## ferroelectric LiTaO3
GGA-PBEsol results
remark: doubtful
me*: 0.94 mₑ

## ScBi2FeO6 (space group R3, No. 146), +1% (0001) biaxial strain
GGA-PBE results
total magnetic moment per atom: 0.50 μB per atom

## Ni2RuCuAl2 (space group P-4m2)
MACE-MPA-0 (machine-learned potential) results
average volume per atom: 15.4 Å^3/atom

## CsCrTa2O7 (space group Pmc21)
PBE+U results
a-axis length: 11.38 Å
b: 5.207 Å
length of lattice vector c: 5.435 Å